The reaction B-O-H* + Sn(NMe2)4 → B-O-Sn(NMe2)3* + HNMe2 (next cycle's ligand exchange; following O-H* + BCl3 → O-BCl2* + HCl and then O-BCl2* + H2O → O-BCl(OH)* + HCl and then O-BCl(OH)* + H2O → O-B(OH)2* + HCl; the grafted B is bonded to one O of the surface) on OH-terminated α-cristobalite SiO$_2$(101) with 4.9 OH nm⁻² as single silanols (1.63 nm² cell) was studied in RPBE//r²SCAN+rVV10 (remark: not checked against measurements), where its pre-reaction adsorption energy (negative = energetically favorable) equals 0.07 eV, its ΔE$_{rxn}$ (separated reactants → separated products) equals -0.10 eV, its E(separated products) − E(separated reactants) at the best site found equals -0.55 eV, its reaction energy from isolated reactants to adsorbed products (before desorption) equals -0.48 eV and its energy required to desorb the gaseous product equals 0.38 eV.
Within hybrid DFT (HSE06), nitrogen at the oxygen position in ZrSiO$_4$ (I4$_1$/amd, #141) (charge +2, spin 1/2, about C1 symmetry, nucleus: Si with 3 O at 1.59 to 1.60 Å and 1 N at 1.83 Å, 1.83 Å from the atom with the most spin) (remark: a lower, rearranged state exists) is found to have a net spin within the atom's Voronoi cell of 0.000 electrons, an integrated s spin density inside the atomic PAW sphere of -0.003 electrons, a net p-electron spin within the atom's projector augmented-wave sphere of -0.007 electrons and a d-projected spin magnetization within the atom's PAW sphere of 0.002 electrons.
Iron at the molybdenum position in MoSi$_2$ (I4/mmm, #139) was studied in optB86b-vdW on r²SCAN geometries (remark: not checked against measurements; may not be converged with the cell's size), where its solution energy of Fe relative to bulk Fe and bulk Mo equals 1.35 eV.
Within DFT (r2SCAN), Mg on C's site next to a vacancy of C in C (Fd-3m) (net spin 2 μB at charge -2 and 1 μB at charge -3) (remark: an unsure charge correction; such values missed their lab check) is found to have an E$_{rel}$ (q = -2, from the q = -3 geometry) of 0.02 eV, a Huang–Rhys factor S for relaxation in charge state -2 from the geometry of charge state -3 of 0.22, an effective vibrational quantum ħΩ at charge -2 along the generalized coordinate Q between charge states -2 and -3 of 100 meV, an E$_{rel}$ (q = -3, from the q = -2 geometry) of 0.02 eV, a Huang–Rhys factor S for relaxation in charge state -3 from the geometry of charge state -2 of 0.22 and an effective vibrational quantum ħΩ at charge -3 along the generalized coordinate Q between charge states -2 and -3 of 100 meV.
An ordered monolayer of the thiol C12H10S (R-SH → RS* + H*, R = biphenyl-4-yl, H* on a surface anion) on pristine (10$\bar{1}$0) surface of wurtzite ZnO was studied in BEEF-vdW on rev-vdW-DF2 geometries (remark: this kind of calculation missed its lab check), where its SAM packing density with the lowest energy per adsorbate (2.39 vs 2.98 vs 3.98) equals 2.98 molecules/nm².
Within r²SCAN on HSE06 geometries, gallium at the zirconium position paired with fluorine in an interstitial position in monoclinic ZrO$_2$ (charge -1, spin 1/2, about C1 symmetry, nucleus: O with 3 Zr at 2.05 to 2.11 Å, 4.59 Å from the atom with the most spin) (remark: this charge is never the stable one) is found to have a ¹⁷O NQCC of -0.65 MHz and a net spin within the atom's Voronoi cell of 0.022 electrons.
a single Zr adatom on clean InP(110) was studied in HSE06+D3(BJ)//r²SCAN+rVV10 (remark: the same calculation in r2SCAN+rVV10 missed its lab check on metal adatoms; the adatom is metastable, as it's lower once it enters or rearranges the surface; it lies within the top layers, so is no ordinary adatom), where its atomic adsorption energy with respect to the isolated atom (negative means binding) equals -4.784 eV.
Within rev-vdW-DF2, solid Pd(C8H12NO4)2 (C8H12NO4 has SMILES CCC(=N)C(C(=O)OC)=C([O-])OC) (molecular crystal, space group P21/c, 4 formula units per primitive cell) is found to have a density of 1.700 g/cm^3 and a lattice parameter along the unique axis of 8.090 Å.
Within DFT (LDA), O-deficient, Tb-doped monoclinic Hf$_{0.5}$Zr$_{0.5}$O$_2$ (P21/c), 6.25% of cation sites holding Tb and 1.56% of O sites empty for charge neutrality (stress-free, one quasi-random Hf15Zr15Tb2O63 cell) is found to have a mean static relative permittivity at constant strain of 18.1, a lowest eigenvalue of the clamped static dielectric tensor of 15.2, an intermediate principal component of the static permittivity tensor (clamped) of 18.7 and a largest principal low-frequency dielectric constant, clamped (fixed strain) of 20.4.
An In atom (bonded to 3 O and 1 H; to 4 O without the defect; 1.82 Å from the defect) at an O vacancy holding one H (charge +1; as H on metal; the missing O was bonded to 2 In and 1 Ga; nearest metals Ga at 1.9 Å, In at 1.9 Å, In at 2.5 Å, Ga at 2.9 Å and Zn at 3.0 Å) in amorphous oxide with a metal composition of In:Ga:Zn = 2:3:1 was studied in LAK on r²SCAN geometries (remark: such values missed their lab check, which had only other elements; a learned potential made the glass; the sign means little, as η is near 1), where its C_Q (e²qQ/h) of ¹¹⁵In equals -295 MHz.
Within a collision-limit estimate on PBE0-D3(BJ), the gas-phase reaction WMeF5 → WF5 + Me (remark: not checked against measurements) is found to have a common logarithm of an upper bound on the high-pressure-limit rate constant in s⁻¹ at 200 °C of -2.7 and a common logarithm of an upper bound on the high-pressure-limit rate constant in s⁻¹ at 300 °C of 1.0.
The reaction GaCl2* → GaCl* + Cl* (decomposition of an adsorbed fragment; the group's Cl moves to a surface Al atom that is three or more bonds from its site, and its Ga atom bonds to a surface N atom that is two bonds from its site) at two bonded surface atoms (Al-H and N-GaCl2) on otherwise pristine AlN(10$\bar{1}$0) surface (1.23 nm² cell) was studied in HSE06-D3(BJ)//r²SCAN+rVV10 (remark: its k-points omit Γ, so the gap may be too wide; the surface rearranged as it relaxed), where its theoretical electronic gap of the thin slab model with its surface states in the TS structure equals 3.44 eV and its theoretical final-state thin-slab band gap (products adsorbed, surface states included) equals 3.46 eV.
the reaction Ir(EtCp)(cod)* → Ir(EtCp)* + cod* on Ir(111) precovered with 3.7 NH per nm² (1.61 nm² cell, cod: 1,5-cyclooctadiene) was studied in r²SCAN+rVV10//rev-vdW-DF2 (remark: the same calculation in rev-vdW-DF2 missed its lab check on clean surfaces' barriers; the layer has a lower arrangement that the search missed; the search may have missed a lower arrangement of the layer; only an estimate, as no saddle converged; DFT didn't follow the whole path), where its E$_{TS}$ − E$_{IS}$, with the adsorbed reactant as initial state equals 2.05 eV and its apparent activation barrier, referenced to the gas-phase reactant equals 0.65 eV.
Within DFT (r2SCAN), the C-O pair (interstitial C and interstitial O) in RuAl (Pm-3m) (CsCl type structure, 108-site supercell, 4.21 Å apart, sharing no host neighbours, C beside 2 Al and 4 Ru, O beside 2 Al and 2 Ru) (remark: not checked against measurements) is found to have an E$_b$ (positive if bound) of -0.011 eV.
Within rev-vdW-DF2, a 6-layer WSe$_2$ film with stacking AbA BcB CaC BcB CaC BcB, lettered from the bottom (sites lettered from the bottom, anions in capitals) (remark: not checked against measurements) is found to have a unit-cell parameter frozen at the single-layer value of 3.299 Å, a ΔV (top vacuum − bottom vacuum) of -53.6 mV and an out-of-plane dipole moment per unit area P_2D (positive upward) of -0.475 pC/m.
The reaction Ga-O + CH3OH → Ga-OCH3 + H-O of one molecule with one Ga-O bond in InGaZnO$_4$ glass (at one 1.91 Å bond picked for a low transition state, with the attacked Ga bonded to 5 O, and the leaving O to 2 Ga and 1 In at angles of 104° and 105° to the bond, with the molecule beside it, before it reacts) was studied in r²SCAN+rVV10 (remark: a learned potential made the glass; other bonds change too), where its distance of the departing oxygen atom from the attacked gallium atom equals 1.95 Å, its r(Ga_attacked–O_molecule) equals 2.93 Å, its d(O_molecule–H_transferred) equals 1.01 Å and its O(leaving)–H(transferred) distance equals 1.58 Å.
gaseous ReO (name: rhenium monoxide) was studied in r²SCAN-D4//ωB97X-D3(BJ) (remark: not checked against measurements; a ground state's spin is unsure; lacks the spin-orbit correction; this method's vertical and adiabatic electronic energies are in an impossible order, so at least one is poor), where its adiabatic electron affinity (EA_a) equals 1.62 eV.
Within rev-vdW-DF2//r²SCAN+rVV10, the etch step (*N)2(*NH)SiF + HF(g) + NH3(g) → (*N)2SiF2 + *NH2 + NH3(g) (HF breaking the Si-N back bond (to *NH), with NH3 as the proton's relay) on amorphous Si3N4 with 4.3 NH2 and 4.3 NH per nm² (at the Si that starts bonded to F at 1.61, N at 1.70, N at 1.78 and N at 1.82 Å, whose 1.70 Å bond breaks, 1.16 nm² cell) (remark: r2SCAN+rVV10 missed its lab check on barriers; a barrierless path may exist; a higher saddle may lie on the way; its edge-sharing tetrahedra may be unusually reactive; one patch of a glass that a learned potential made; one site of one small amorphous model; other bonds change too; the saddle covers only a later part of the step; the saddle covers only part of the step; the saddle may be that of another motion; the surface is metastable, as it has a lower form) is found to have an E(TS) − E(adsorbed products) of 0.06 eV.
Within DD-r²SCAN, titanium at the hafnium position paired with nitrogen in an interstitial position in monoclinic HfO$_2$ (net spin 0 μB at charge +3 and 1 μB at charge +2, in a metastable form at charge +2) (remark: it has rearranged away from the named sites; the host also self-traps holes; such values missed their lab check) is found to have a luminescence band width at 0 K for capture of a hole by the defect with charge +2 of 0.55 eV.
Within HSE06-D3(BJ)//r²SCAN+rVV10, the reaction CrCl* + 2 F* → Cr vacancy + CrF2Cl(g) at a top Cr atom (originally bonded to 5 F) on CrF$_3$(01$\bar{1}$2) slab at its fivefold-coordinated site (1.27 nm² cell) (remark: not checked against measurements; a state may be metastable; includes a rearrangement of the surface) is found to have an energy to desorb the etch product of 5.82 eV.
Within hybrid DFT (HSE06), an As dangling bond (backed by one As, one Ga and one In) near the interface of Al2O3 on As-terminated In0.5Ga0.5As(001) (1.4 Å into the In0.5Ga0.5As from interface 2, the lower As-terminated (001) face of In0.5Ga0.5As against Al2O3, total charge 0, reaction: As-H + H2O → As-OH + H2) (remark: one path at one site in one model; an end point may not be fully relaxed; may include a change elsewhere in the stack; more than one step, with one saddle converged; not checked against measurements) is found to have an energy of the transition state with respect to a lone neutral passivated site and a free H$_2$O molecule of 1.35 eV.
Within B3LYP-D4/C-PCM, the solute SiF$_3$-CH$_2$OH in liquid H2O (before any attack on the bond shown by the dash) is found to have a Si–C_LG distance (LG: leaving group) of 1.845 Å.
aqueous [NiCl(H2O)5]²⁺ (octahedral, doublet) was studied in ωB97M-V/SMD//B3LYP-D4 with 12 explicit outer waters, where its total intrinsic atomic orbital (IAO) charge on the outer waters equals 0.79 e.
the reaction Ru(CH2CHCHCH2)(PhEt)* → Ru(CH2CHCHCH2)* + PhEt* on Ru(10-15) precovered with 5.9 O per nm² (1.69 nm² cell, PhEt: ethylbenzene) was studied in optB88-vdW//rev-vdW-DF2 (remark: the same calculation in rev-vdW-DF2 missed its lab check on clean surfaces' barriers; the layer rearranges into a higher form than its reference, and a lower one may exist; the search may have missed a lower arrangement of the layer; a lower path, on which other bonds change too, may exist; only an estimate, as no saddle converged), where its E$_{TS}$ − E$_{IS}$, with the adsorbed reactant as initial state equals 0.40 eV and its apparent activation barrier, referenced to the gas-phase reactant equals -2.57 eV.
gaseous HfF2 (name: hafnium difluoride) was studied in G0W0@ωB97X-D3(BJ)//ωB97X-D3(BJ) (remark: not checked against measurements; the spin-orbit correction may lower a closed shell slightly too much), where its binding energy of occupied level 1, counted from the highest, with levels of like energy grouped equals 7.7 eV, its binding energy of occupied level 2, counted from the highest, with levels of like energy grouped equals 15.2 eV, its binding energy of occupied level 3, counted from the highest, with levels of like energy grouped equals 15.5 eV, its binding energy of occupied level 4, counted from the highest, with levels of like energy grouped equals 15.9 eV, its binding energy of occupied level 5, counted from the highest, with levels of like energy grouped equals 16.5 eV and its binding energy of occupied level 6, counted from the highest, with levels of like energy grouped equals 35.3 eV.
Within G0W0@ωB97X-D3(BJ)//ωB97X-D3(BJ), gaseous WFCl3 (name: trichlorofluorotungsten) (remark: not checked against measurements) is found to have a binding energy of occupied level 7, counted from the highest, with levels of like energy grouped of 14.1 eV, a binding energy of occupied level 8, counted from the highest, with levels of like energy grouped of 14.4 eV, a binding energy of occupied level 9, counted from the highest, with levels of like energy grouped of 16.0 eV, a binding energy of occupied level 10, counted from the highest, with levels of like energy grouped of 16.3 eV, a binding energy of occupied level 11, counted from the highest, with levels of like energy grouped of 16.9 eV and a binding energy of occupied level 12, counted from the highest, with levels of like energy grouped of 25.2 eV.
Within rev-vdW-DF2, solid Os(C7H7O)(C5H5) (C7H7O has SMILES CC([O-])=C1C=CC=C1) (molecular crystal, space group P21/c, 4 formula units per primitive cell, hypothetical packing copied from the Ru analogue) (remark: this method missed its lab check on differences between like compounds; probably too high, as the crystal has no thermal expansion or disorder) is found to have a S$_{gas}$ − S$_{solid}$ at 298 K and 1 bar of 221 J/(mol K).
ZnSe (F$\bar{4}$3m, #216) (in shear on (111) along [1-10], other stresses relaxed) was studied in DFT (r2SCAN), where its ΔV/V$_0$ at shear strain γ = 1.4% equals 0.0 %, its ΔV/V$_0$ at shear strain γ = 3.5% equals 0.0 %, its ΔV/V$_0$ at shear strain γ = 7% equals -0.1 %, its ΔV/V$_0$ at shear strain γ = 10.5% equals -0.3 %, its ΔV/V$_0$ at shear strain γ = 14% equals -0.5 % and its ΔV/V$_0$ at shear strain γ = 17.5% equals -0.8 %.
argon at the coincidence-lattice interface between the (001) faces of Mo and TiN (one solute atom per 0.79 nm², matched at 8:9 surface cells, rotated by 45°, TiN strained by -0.7% and -0.7%) was studied in DFT (r2SCAN) (remark: this method missed its lab check; an idealized interface, with no sites tried inside the TiN; a lower, rearranged form isn't counted), where its Δ(2γ_int) per solute atom in the Rice-Wang model, solute on the TiN fracture surface (negative = embrittling) equals -4.55 eV and its change in work of separation per unit area, solute on the TiN fracture surface equals -0.92 J/m².
Within RPBE on r²SCAN geometries, cadmium on a lattice site in Ag (Fm$\bar{3}$m, #225) (remark: not checked against measurements) is found to have a Cd defect formation energy (reference: elemental bulk Cd) of -0.12 eV.
The band of the rock of CH3 bonded to C (mixed with the bend of CH bonded to two C and N; C-C stretch of CH3 bonded to C; the 2nd highest in wavenumber of 8 such; 4 modes per cell) at the reacting site after the step SiH3(NiPr2) → SiH3* + NiPr2* on bare Mo(110) (1.1 nm² cell) was studied in r²SCAN+rVV10 (remark: such values missed their lab check in r2SCAN+rVV10; the product may have lower forms), where its lowest harmonic frequency in the band equals 1105 cm-1 and its harmonic frequency ω of the band's highest-frequency mode equals 1132 cm-1.
Within ωB97M-V/SMD//B3LYP-D4, the third transition state in the aqueous cleavage of the Si-Si bond of Si(SiH3)(OH)2-SiH3 (a cluster model of silicon) by OH⁻ (no further explicit waters, etchant at 1 mol/L, associative path; at this point: H transfer) is found to have a central Si atomic charge (IAO) of 1.55 e and a leaving Si atom charge (IAO) of -0.04 e.